Computed values

Formula; Symmetry; Case; Method; Remark; Result
MoSi2; I4/mmm; randomly placed Mo atoms on Si sites, 3.2 per 100 lattice sites, or 5% of the Si sites, begun with parallel moments; r²SCAN on PBEsol geometries; "this functional tends to overestimate metals' moments; relaxed without spin"; "site-averaged absolute magnetic moment 0.00 μB; maximum absolute atomic magnetic moment 0.35 μB"
HfF2 adsorbate on the Hf/N-terminated HfN(100) facet; -; -; rev-vdW-DF2; this method missed its lab check; formation energy E_f with respect to solid hafnium and gaseous HF and H2 -4.18 eV